DFT results

* K3B3O4(OH)4·2H2O (space group Cmc21): DFT (r2SCAN) largest ω_LO among the polar modes 3509 cm⁻¹
* Bi4O3(BO3)2 (space group P21/c, No. 14): DFT (r2SCAN) largest ω_LO among the polar modes 1330 cm⁻¹
* BeZnSi2P4 (space group I-4, No. 82): DFT (r2SCAN) largest ω_LO among the polar modes 575 cm⁻¹
* CdIn4I6 (space group P4/mnc, No. 128): r2SCAN and r2SCAN+rVV10 largest ω_LO among the polar modes 152 cm⁻¹
* ScPSe3S (space group P-1, No. 2): r2SCAN and r2SCAN+rVV10 largest ω_LO among the polar modes 535 cm⁻¹
* ZnInON (space group Pca21, No. 29): DFT (r2SCAN) largest ω_LO among the polar modes 615 cm⁻¹
* Cs2NaTlF6 (space group Fm-3m, No. 225): DFT (r2SCAN) largest ω_LO among the polar modes 432 cm⁻¹
* Ba2GeSe2S2 (space group P21/m, No. 11): r2SCAN and r2SCAN+rVV10 largest ω_LO among the polar modes 409 cm⁻¹
* Sr2ScWO6 (space group R-3): r2SCAN+U and HSE06 largest ω_LO among the polar modes 733 cm⁻¹
* Sr2CeIrO6 (space group P21/c, No. 14): PBEsol+U largest ω_LO among the polar modes 638 cm⁻¹
* BaY2PdO5 (space group P4/mbm, No. 127): DFT (r2SCAN) largest ω_LO among the polar modes 710 cm⁻¹
* ordered Mg0.2Zn0.8Te (space group P3m1, No. 156): r2SCAN and r2SCAN+rVV10 largest ω_LO among the polar modes 304 cm⁻¹
* Ca2Mn2Si4O11(OH)4·2H2O (space group C2, No. 5): r2SCAN+U and HSE06 largest ω_LO among the polar modes 3757 cm⁻¹
* C2H7GdO8S (space group P-1, No. 2): r2SCAN+rVV10 and HSE06 largest ω_LO among the polar modes 3601 cm⁻¹
* SrMg5Bi4 (space group P-3m1): r2SCAN and r2SCAN+rVV10 largest ω_LO among the polar modes 243 cm⁻¹
* ErSF (space group P4/nmm, No. 129): DFT (r2SCAN) largest ω_LO among the polar modes 433 cm⁻¹
* Cr2VSe4 (space group C2/m): r2SCAN and HSE06 largest ω_LO among the polar modes 296 cm⁻¹
* Sr2Ca2As2O (space group I4/mmm): r2SCAN and r2SCAN+rVV10 largest ω_LO among the polar modes 431 cm⁻¹
* calcium pyroborate (space group P21/c, No. 14): DFT (r2SCAN) largest ω_LO among the polar modes 1503 cm⁻¹
* Ag2Zn(SCN)4 (space group C2/c): DFT (r2SCAN) largest ω_LO among the polar modes 2216 cm⁻¹
* α-Bi(SeO3)Cl: DFT (r2SCAN) largest ω_LO among the polar modes 809 cm⁻¹
* Ba2TbNbO6 (space group I4/m, No. 87): DFT (r2SCAN) largest ω_LO among the polar modes 691 cm⁻¹
* Li2UBr6 (space group P-31c, No. 163): r2SCAN+rVV10 and PBEsol+U largest ω_LO among the polar modes 277 cm⁻¹
* barium cobalt vanadate (space group R-3, No. 148): r2SCAN+U and HSE06 largest ω_LO among the polar modes 965 cm⁻¹